At the VASP (rev-vdW-DF2) level, STF-framework SiO2 at a temperature of 310 K and a pressure of 0.7 bar (20% xenon in krypton, pressure swing down to 0.02 bar) shows a working capacity of 0.499 mmol/g and a share released of 69.3 %.